Calculated properties

Q: What does ωB97M-V/SMD//B3LYP-D4 with 12 explicit outer waters plus a DLPNO-CCSD(T) correction found without them give for the aqueous-phase ligand substitution step [Pd(NH3)2(H2O)2]²⁺ + NH3 ⇄ [Pd(NH3)3(H2O)]²⁺ + H2O (remark: the same calculation in ωB97M-V/SMD missed its lab check; the method's mean absolute error on like measurements is 2.3 log units)?
A: The log10 of the binding constant at 25 °C is 10.6.

Task: estimate the r2SCAN-D4/SMD//B3LYP-D4 with 12 explicit outer waters result for the aqueous equilibrium [Zn(SO4)(H2O)5] + SO4²⁻ ⇌ [Zn(SO4)2(H2O)4]²⁻ + H2O (ligand, in any protonation state: sulfate) (remark: the same calculation in ωB97M-V/SMD missed its lab check; the method's mean absolute error on like measurements is 1.9 log units).
Answer: log10 of the binding constant at 25 °C 1.3